Relaxed structures from a DFT study of interstitial H at the threading edge (a-type) dislocation in AlN (P63mc)

They can include metastable forms and reference structures, such as a clean host or a free molecule. Learned potentials proposed many of the starting structures, and made any amorphous part.

The defect in the perfect supercell (Al336HN336, net moment 1 μB), relaxed in r2SCAN:
673
Lattice="17.088 -18.8346 0 20.1949 18.8346 0 0 0 9.9566" pbc="T T T"
N 17.089 -17.037 1.888
N 15.533 -14.348 1.881
N 18.644 -14.348 1.881
N 21.75 -14.348 1.883
N 10.874 -11.659 1.883
N 13.981 -11.658 1.883
N 17.089 -11.658 1.883
N 20.196 -11.658 1.883
N 23.303 -11.658 1.883
N 9.321 -8.969 1.883
N 12.428 -8.968 1.883
N 15.535 -8.968 1.883
N 18.642 -8.967 1.883
N 21.749 -8.967 1.883
N 24.856 -8.968 1.883
N 7.768 -6.278 1.883
N 10.875 -6.278 1.883
N 13.982 -6.277 1.883
N 17.089 -6.277 1.883
N 20.195 -6.277 1.883
N 23.302 -6.277 1.883
N 26.409 -6.278 1.883
N 29.516 -6.278 1.883
N 6.215 -3.588 1.883
N 9.322 -3.587 1.883
N 12.429 -3.587 1.883
N 15.535 -3.587 1.883
N 18.642 -3.587 1.883
N 21.749 -3.587 1.883
N 24.855 -3.587 1.883
N 27.962 -3.587 1.883
N 31.069 -3.588 1.883
N 1.557 -0.898 1.888
N 4.664 -0.896 1.881
N 7.77 -0.896 1.883
N 10.876 -0.896 1.883
N 13.982 -0.896 1.883
N 17.089 -0.896 1.883
N 20.195 -0.896 1.883
N 23.302 -0.896 1.883
N 26.408 -0.896 1.883
N 29.515 -0.896 1.883
N 32.621 -0.896 1.882
N 35.727 -0.898 1.888
N 3.113 1.797 1.885
N 6.216 1.795 1.883
N 9.322 1.794 1.883
N 12.429 1.794 1.883
N 15.535 1.794 1.883
N 18.642 1.794 1.883
N 21.749 1.794 1.883
N 24.855 1.794 1.883
N 27.962 1.794 1.883
N 31.068 1.794 1.884
N 34.171 1.797 1.886
N 7.769 4.485 1.883
N 10.875 4.485 1.883
N 13.982 4.485 1.883
N 17.089 4.485 1.883
N 20.195 4.485 1.883
N 23.302 4.485 1.883
N 26.409 4.485 1.883
N 29.515 4.485 1.883
N 32.622 4.486 1.884
N 9.322 7.176 1.883
N 12.428 7.175 1.883
N 15.535 7.175 1.883
N 18.642 7.175 1.883
N 21.749 7.175 1.883
N 24.856 7.175 1.883
N 27.962 7.175 1.883
N 10.875 9.866 1.883
N 13.981 9.865 1.883
N 17.088 9.865 1.883
N 20.195 9.865 1.883
N 23.303 9.865 1.883
N 26.409 9.865 1.883
N 15.534 12.555 1.883
N 18.641 12.555 1.884
N 21.75 12.555 1.884
N 24.856 12.555 1.883
N 17.088 15.245 1.882
N 20.196 15.241 1.886
N 23.303 15.245 1.881
Al 13.98 -15.244 2.474
Al 17.089 -15.241 2.47
Al 20.197 -15.244 2.474
Al 12.428 -12.555 2.473
Al 15.535 -12.554 2.472
Al 18.643 -12.554 2.472
Al 21.75 -12.555 2.473
Al 10.875 -9.865 2.472
Al 13.981 -9.864 2.472
Al 17.089 -9.864 2.472
Al 20.196 -9.864 2.472
Al 23.303 -9.865 2.472
Al 26.409 -9.865 2.472
Al 9.322 -7.175 2.472
Al 12.428 -7.174 2.472
Al 15.535 -7.174 2.472
Al 18.642 -7.174 2.472
Al 21.749 -7.174 2.472
Al 24.856 -7.174 2.472
Al 27.962 -7.175 2.472
Al 4.662 -4.486 2.472
Al 7.769 -4.485 2.472
Al 10.875 -4.484 2.472
Al 13.982 -4.484 2.472
Al 17.089 -4.483 2.472
Al 20.195 -4.484 2.472
Al 23.302 -4.484 2.472
Al 26.409 -4.484 2.472
Al 29.515 -4.484 2.472
Al 3.113 -1.797 2.47
Al 6.217 -1.794 2.472
Al 9.323 -1.794 2.472
Al 12.429 -1.793 2.472
Al 15.535 -1.793 2.472
Al 18.642 -1.793 2.472
Al 21.749 -1.793 2.472
Al 24.855 -1.793 2.472
Al 27.961 -1.794 2.472
Al 31.068 -1.794 2.472
Al 34.171 -1.796 2.47
Al 1.558 0.899 2.469
Al 4.664 0.897 2.474
Al 7.769 0.897 2.473
Al 10.876 0.897 2.472
Al 13.982 0.897 2.472
Al 17.089 0.897 2.472
Al 20.195 0.897 2.472
Al 23.302 0.897 2.472
Al 26.408 0.897 2.472
Al 29.515 0.897 2.473
Al 32.62 0.897 2.475
Al 35.727 0.899 2.47
Al 6.215 3.588 2.473
Al 9.322 3.588 2.472
Al 12.428 3.588 2.472
Al 15.535 3.588 2.472
Al 18.642 3.588 2.472
Al 21.749 3.588 2.472
Al 24.855 3.588 2.472
Al 27.962 3.588 2.473
Al 31.069 3.588 2.473
Al 7.768 6.279 2.472
Al 10.875 6.279 2.472
Al 13.982 6.278 2.472
Al 17.088 6.278 2.472
Al 20.195 6.278 2.472
Al 23.302 6.278 2.472
Al 26.409 6.278 2.472
Al 29.516 6.279 2.473
Al 12.428 8.969 2.472
Al 15.535 8.969 2.472
Al 18.642 8.969 2.473
Al 21.749 8.969 2.473
Al 24.856 8.969 2.472
Al 27.963 8.969 2.472
Al 13.981 11.659 2.472
Al 17.088 11.659 2.473
Al 20.195 11.659 2.473
Al 23.303 11.658 2.473
Al 26.41 11.659 2.472
Al 15.534 14.349 2.472
Al 18.641 14.348 2.474
Al 21.751 14.348 2.474
Al 20.196 17.037 2.469
N 13.982 -15.246 4.374
N 17.089 -15.238 4.366
N 20.195 -15.246 4.374
N 12.428 -12.556 4.373
N 15.535 -12.553 4.372
N 18.643 -12.553 4.371
N 21.749 -12.555 4.372
N 10.875 -9.865 4.372
N 13.981 -9.864 4.372
N 17.089 -9.864 4.372
N 20.196 -9.864 4.372
N 23.302 -9.865 4.372
N 26.409 -9.865 4.372
N 9.322 -7.175 4.372
N 12.428 -7.174 4.372
N 15.535 -7.174 4.372
N 18.642 -7.174 4.372
N 21.749 -7.174 4.372
N 24.855 -7.175 4.372
N 27.962 -7.175 4.372
N 4.663 -4.486 4.372
N 7.769 -4.485 4.372
N 10.875 -4.484 4.372
N 13.982 -4.484 4.372
N 17.089 -4.483 4.372
N 20.195 -4.484 4.372
N 23.302 -4.484 4.372
N 26.408 -4.484 4.372
N 29.515 -4.485 4.372
N 3.115 -1.798 4.366
N 6.217 -1.794 4.371
N 9.323 -1.794 4.372
N 12.429 -1.793 4.372
N 15.535 -1.793 4.372
N 18.642 -1.793 4.372
N 21.749 -1.793 4.372
N 24.855 -1.793 4.372
N 27.961 -1.794 4.372
N 31.067 -1.794 4.372
N 34.17 -1.797 4.366
N 1.555 0.898 4.366
N 4.662 0.897 4.374
N 7.769 0.897 4.372
N 10.875 0.897 4.372
N 13.982 0.897 4.372
N 17.089 0.897 4.372
N 20.195 0.897 4.372
N 23.302 0.897 4.372
N 26.409 0.897 4.372
N 29.516 0.897 4.373
N 32.623 0.897 4.374
N 35.729 0.898 4.366
N 6.215 3.588 4.372
N 9.322 3.588 4.372
N 12.428 3.588 4.372
N 15.535 3.588 4.372
N 18.642 3.588 4.372
N 21.749 3.588 4.372
N 24.856 3.588 4.372
N 27.962 3.588 4.372
N 31.07 3.588 4.373
N 7.768 6.279 4.372
N 10.875 6.279 4.372
N 13.982 6.279 4.372
N 17.088 6.278 4.372
N 20.195 6.278 4.372
N 23.302 6.278 4.372
N 26.409 6.278 4.372
N 29.516 6.278 4.372
N 12.428 8.969 4.372
N 15.535 8.969 4.372
N 18.642 8.969 4.372
N 21.749 8.969 4.372
N 24.856 8.969 4.372
N 27.963 8.969 4.372
N 13.981 11.659 4.372
N 17.088 11.659 4.373
N 20.195 11.66 4.373
N 23.303 11.659 4.373
N 26.41 11.659 4.372
N 15.533 14.349 4.372
N 18.642 14.35 4.374
N 21.75 14.35 4.374
N 20.196 17.04 4.366
Al 17.089 -17.035 4.945
Al 1.559 -0.899 4.945
Al 35.725 -0.899 4.946
Al 15.535 -14.347 4.961
Al 18.643 -14.347 4.961
Al 21.749 -14.349 4.962
Al 10.874 -11.659 4.962
Al 13.981 -11.658 4.961
Al 17.089 -11.657 4.961
Al 20.196 -11.657 4.961
Al 23.303 -11.659 4.961
Al 9.321 -8.969 4.961
Al 12.428 -8.968 4.961
Al 15.535 -8.967 4.961
Al 18.642 -8.967 4.961
Al 21.749 -8.967 4.961
Al 24.856 -8.968 4.961
Al 7.768 -6.279 4.961
Al 10.875 -6.278 4.961
Al 13.982 -6.277 4.961
Al 17.089 -6.277 4.961
Al 20.195 -6.277 4.961
Al 23.302 -6.277 4.961
Al 26.409 -6.278 4.961
Al 29.516 -6.278 4.961
Al 6.216 -3.588 4.961
Al 9.322 -3.587 4.961
Al 12.429 -3.587 4.961
Al 15.535 -3.587 4.961
Al 18.642 -3.587 4.961
Al 21.749 -3.587 4.961
Al 24.855 -3.587 4.961
Al 27.962 -3.587 4.961
Al 31.068 -3.588 4.961
Al 4.664 -0.898 4.961
Al 7.77 -0.897 4.961
Al 10.876 -0.896 4.961
Al 13.982 -0.896 4.961
Al 17.089 -0.896 4.961
Al 20.195 -0.896 4.961
Al 23.302 -0.896 4.961
Al 26.408 -0.896 4.961
Al 29.515 -0.897 4.961
Al 32.62 -0.898 4.962
Al 3.106 1.793 4.963
Al 6.215 1.794 4.962
Al 9.322 1.794 4.961
Al 12.429 1.794 4.961
Al 15.535 1.794 4.961
Al 18.642 1.794 4.961
Al 21.749 1.794 4.961
Al 24.855 1.794 4.962
Al 27.962 1.794 4.962
Al 31.069 1.794 4.962
Al 34.178 1.793 4.964
Al 7.768 4.485 4.961
Al 10.875 4.485 4.961
Al 13.982 4.485 4.961
Al 17.089 4.485 4.961
Al 20.195 4.485 4.961
Al 23.302 4.485 4.962
Al 26.409 4.485 4.962
Al 29.516 4.485 4.962
Al 32.623 4.485 4.962
Al 9.321 7.176 4.961
Al 12.428 7.175 4.961
Al 15.535 7.175 4.961
Al 18.642 7.175 4.962
Al 21.749 7.175 4.962
Al 24.856 7.175 4.962
Al 27.963 7.175 4.962
Al 10.874 9.866 4.961
Al 13.981 9.866 4.961
Al 17.088 9.866 4.962
Al 20.195 9.866 4.962
Al 23.302 9.866 4.962
Al 26.41 9.865 4.961
Al 15.534 12.555 4.961
Al 18.642 12.556 4.962
Al 21.749 12.556 4.962
Al 24.857 12.555 4.961
Al 17.086 15.246 4.961
Al 20.196 15.249 4.964
Al 23.305 15.246 4.961
N 17.089 -17.01 6.835
N 1.58 -0.912 6.835
N 35.704 -0.912 6.835
N 15.533 -14.343 6.861
N 18.644 -14.343 6.861
N 21.749 -14.35 6.862
N 10.874 -11.659 6.861
N 13.98 -11.657 6.861
N 17.089 -11.656 6.861
N 20.197 -11.656 6.861
N 23.303 -11.659 6.861
N 9.321 -8.969 6.861
N 12.428 -8.968 6.861
N 15.535 -8.967 6.861
N 18.642 -8.967 6.861
N 21.749 -8.967 6.861
N 24.856 -8.968 6.861
N 7.769 -6.279 6.861
N 10.875 -6.278 6.861
N 13.982 -6.277 6.861
N 17.089 -6.277 6.861
N 20.196 -6.277 6.861
N 23.302 -6.277 6.861
N 26.409 -6.278 6.861
N 29.515 -6.279 6.861
N 6.217 -3.588 6.861
N 9.322 -3.587 6.861
N 12.429 -3.587 6.861
N 15.535 -3.587 6.861
N 18.642 -3.587 6.861
N 21.749 -3.587 6.861
N 24.855 -3.587 6.861
N 27.962 -3.587 6.861
N 31.068 -3.588 6.861
N 4.668 -0.898 6.861
N 7.771 -0.896 6.861
N 10.876 -0.896 6.861
N 13.982 -0.896 6.861
N 17.089 -0.896 6.861
N 20.195 -0.896 6.861
N 23.302 -0.896 6.861
N 26.408 -0.896 6.861
N 29.514 -0.897 6.861
N 32.617 -0.898 6.861
N 3.103 1.791 6.864
N 6.214 1.794 6.862
N 9.322 1.794 6.861
N 12.429 1.794 6.861
N 15.535 1.794 6.861
N 18.642 1.794 6.861
N 21.749 1.794 6.861
N 24.855 1.794 6.861
N 27.962 1.794 6.862
N 31.07 1.794 6.862
N 34.182 1.791 6.864
N 7.768 4.485 6.861
N 10.875 4.485 6.861
N 13.982 4.485 6.861
N 17.089 4.485 6.861
N 20.195 4.485 6.861
N 23.302 4.485 6.861
N 26.409 4.485 6.861
N 29.516 4.485 6.862
N 32.623 4.484 6.862
N 9.322 7.176 6.861
N 12.428 7.175 6.861
N 15.535 7.175 6.861
N 18.642 7.175 6.861
N 21.749 7.175 6.861
N 24.856 7.175 6.861
N 27.963 7.175 6.861
N 10.875 9.866 6.861
N 13.981 9.865 6.861
N 17.088 9.866 6.861
N 20.195 9.866 6.862
N 23.302 9.866 6.861
N 26.41 9.865 6.861
N 15.534 12.555 6.861
N 18.642 12.557 6.862
N 21.749 12.557 6.862
N 24.857 12.554 6.861
N 17.084 15.242 6.861
N 23.307 15.242 6.861
N 20.196 15.254 6.864
Al 13.983 -15.248 7.45
Al 17.089 -15.235 7.448
Al 20.194 -15.248 7.449
Al 3.118 -1.799 7.447
Al 34.167 -1.799 7.448
Al 1.54 0.889 7.447
Al 4.659 0.897 7.449
Al 32.625 0.897 7.45
Al 35.745 0.889 7.447
Al 18.643 14.352 7.45
Al 21.748 14.352 7.45
Al 20.196 17.059 7.447
Al 12.428 -12.556 7.45
Al 15.534 -12.552 7.45
Al 18.643 -12.552 7.45
Al 21.749 -12.556 7.45
Al 10.875 -9.865 7.451
Al 13.981 -9.864 7.451
Al 17.089 -9.863 7.45
Al 20.196 -9.863 7.45
Al 23.302 -9.865 7.45
Al 26.409 -9.865 7.451
Al 9.322 -7.175 7.45
Al 12.428 -7.174 7.45
Al 15.535 -7.174 7.45
Al 18.642 -7.173 7.45
Al 21.749 -7.174 7.45
Al 24.856 -7.175 7.45
Al 27.962 -7.175 7.451
Al 4.664 -4.487 7.45
Al 7.77 -4.485 7.45
Al 10.876 -4.484 7.45
Al 13.982 -4.484 7.45
Al 17.089 -4.483 7.45
Al 20.195 -4.483 7.45
Al 23.302 -4.484 7.45
Al 26.408 -4.484 7.451
Al 29.515 -4.485 7.451
Al 6.219 -1.795 7.45
Al 9.323 -1.794 7.45
Al 12.429 -1.793 7.45
Al 15.535 -1.793 7.45
Al 18.642 -1.793 7.45
Al 21.749 -1.793 7.45
Al 24.855 -1.793 7.451
Al 27.961 -1.794 7.451
Al 31.065 -1.794 7.451
Al 7.768 0.897 7.45
Al 10.875 0.897 7.45
Al 13.982 0.897 7.45
Al 17.089 0.898 7.45
Al 20.195 0.898 7.451
Al 23.302 0.897 7.451
Al 26.409 0.897 7.451
Al 29.516 0.897 7.451
Al 6.215 3.588 7.451
Al 9.322 3.588 7.45
Al 12.428 3.588 7.45
Al 15.535 3.588 7.451
Al 18.642 3.588 7.451
Al 21.749 3.588 7.451
Al 24.856 3.588 7.451
Al 27.962 3.588 7.451
Al 31.07 3.588 7.451
Al 7.768 6.279 7.451
Al 10.875 6.278 7.451
Al 13.982 6.279 7.451
Al 17.089 6.278 7.451
Al 20.195 6.278 7.451
Al 23.302 6.278 7.451
Al 26.409 6.278 7.451
Al 29.516 6.278 7.451
Al 12.428 8.969 7.451
Al 15.535 8.969 7.451
Al 18.642 8.969 7.451
Al 21.749 8.969 7.451
Al 24.856 8.969 7.451
Al 27.963 8.968 7.451
Al 13.98 11.659 7.451
Al 17.088 11.66 7.45
Al 20.195 11.66 7.451
Al 23.303 11.659 7.45
Al 26.41 11.658 7.451
Al 15.532 14.347 7.451
H 0.002 0.002 8.241
N 17.089 -15.244 9.349
N 3.11 -1.795 9.349
N 34.174 -1.795 9.35
N 4.666 0.898 9.35
N 13.979 -15.243 9.35
N 20.198 -15.243 9.35
N 12.428 -12.554 9.35
N 15.535 -12.553 9.35
N 18.642 -12.553 9.35
N 21.75 -12.554 9.35
N 10.875 -9.865 9.35
N 13.981 -9.864 9.35
N 17.089 -9.864 9.35
N 20.196 -9.864 9.35
N 23.303 -9.864 9.35
N 26.409 -9.865 9.35
N 9.322 -7.175 9.35
N 12.428 -7.174 9.35
N 15.535 -7.174 9.35
N 18.642 -7.174 9.35
N 21.749 -7.174 9.35
N 24.856 -7.174 9.35
N 27.962 -7.175 9.35
N 4.663 -4.486 9.35
N 7.769 -4.485 9.35
N 10.875 -4.484 9.35
N 13.982 -4.484 9.35
N 17.089 -4.483 9.35
N 20.195 -4.484 9.35
N 23.302 -4.484 9.35
N 26.408 -4.484 9.35
N 29.515 -4.485 9.35
N 6.217 -1.794 9.35
N 9.323 -1.794 9.35
N 12.429 -1.793 9.35
N 15.535 -1.793 9.35
N 18.642 -1.793 9.35
N 21.748 -1.793 9.35
N 24.855 -1.793 9.35
N 27.961 -1.794 9.351
N 31.067 -1.794 9.35
N 1.568 0.906 9.37
N 7.77 0.897 9.35
N 10.876 0.897 9.35
N 13.982 0.897 9.35
N 17.089 0.897 9.35
N 20.195 0.897 9.35
N 23.302 0.897 9.35
N 26.408 0.897 9.351
N 29.514 0.897 9.351
N 32.618 0.898 9.35
N 35.716 0.905 9.37
N 6.216 3.589 9.351
N 9.322 3.588 9.35
N 12.428 3.588 9.35
N 15.535 3.588 9.35
N 18.642 3.588 9.35
N 21.749 3.588 9.35
N 24.855 3.588 9.351
N 27.962 3.588 9.351
N 31.069 3.588 9.351
N 7.768 6.279 9.35
N 10.875 6.279 9.35
N 13.981 6.278 9.35
N 17.088 6.278 9.351
N 20.195 6.278 9.351
N 23.302 6.278 9.351
N 26.409 6.278 9.351
N 29.516 6.279 9.351
N 12.428 8.969 9.35
N 15.535 8.969 9.35
N 18.642 8.969 9.351
N 21.749 8.969 9.351
N 24.856 8.968 9.351
N 27.963 8.969 9.351
N 13.981 11.659 9.351
N 17.087 11.658 9.35
N 20.195 11.658 9.351
N 23.304 11.658 9.35
N 26.41 11.659 9.35
N 15.533 14.349 9.35
N 18.64 14.346 9.35
N 21.751 14.346 9.35
N 20.196 17.025 9.37
Al 15.533 -14.347 9.938
Al 18.644 -14.347 9.938
Al 21.751 -14.347 9.94
Al 10.874 -11.658 9.94
Al 13.981 -11.658 9.94
Al 17.089 -11.657 9.939
Al 20.196 -11.657 9.94
Al 23.303 -11.658 9.94
Al 9.321 -8.969 9.94
Al 12.428 -8.968 9.94
Al 15.535 -8.967 9.939
Al 18.642 -8.967 9.939
Al 21.749 -8.967 9.94
Al 24.856 -8.968 9.94
Al 7.769 -6.279 9.94
Al 10.875 -6.278 9.94
Al 13.982 -6.277 9.94
Al 17.089 -6.277 9.939
Al 20.195 -6.277 9.939
Al 23.302 -6.277 9.94
Al 26.409 -6.278 9.94
Al 29.516 -6.278 9.94
Al 6.216 -3.588 9.939
Al 9.322 -3.587 9.939
Al 12.429 -3.587 9.939
Al 15.535 -3.587 9.939
Al 18.642 -3.587 9.939
Al 21.749 -3.587 9.94
Al 24.855 -3.587 9.94
Al 27.962 -3.587 9.94
Al 31.068 -3.588 9.94
Al 4.664 -0.896 9.938
Al 7.77 -0.897 9.939
Al 10.876 -0.897 9.94
Al 13.982 -0.896 9.939
Al 17.089 -0.896 9.94
Al 20.195 -0.896 9.94
Al 23.302 -0.896 9.94
Al 26.408 -0.896 9.94
Al 29.514 -0.897 9.94
Al 32.62 -0.896 9.939
Al 3.122 1.803 9.944
Al 6.218 1.795 9.94
Al 9.323 1.794 9.94
Al 12.429 1.794 9.94
Al 15.535 1.794 9.94
Al 18.642 1.794 9.94
Al 21.749 1.794 9.94
Al 24.855 1.794 9.94
Al 27.961 1.794 9.94
Al 31.066 1.794 9.94
Al 34.162 1.803 9.944
Al 7.769 4.485 9.94
Al 10.875 4.485 9.94
Al 13.982 4.485 9.94
Al 17.089 4.485 9.94
Al 20.195 4.485 9.94
Al 23.302 4.485 9.94
Al 26.409 4.485 9.94
Al 29.515 4.485 9.94
Al 32.621 4.488 9.94
Al 9.322 7.176 9.94
Al 12.428 7.175 9.94
Al 15.535 7.175 9.94
Al 18.642 7.175 9.94
Al 21.749 7.175 9.94
Al 24.856 7.175 9.94
Al 27.962 7.175 9.94
Al 10.875 9.866 9.94
Al 13.981 9.865 9.94
Al 17.088 9.865 9.94
Al 20.195 9.865 9.94
Al 23.303 9.865 9.94
Al 26.41 9.865 9.94
Al 15.534 12.555 9.94
Al 18.641 12.553 9.94
Al 21.75 12.553 9.94
Al 24.857 12.555 9.94
Al 17.087 15.245 9.939
Al 20.196 15.231 9.944
Al 23.304 15.245 9.938
Al 17.089 -17.032 9.95
Al 1.562 -0.901 9.95
Al 35.723 -0.901 9.95
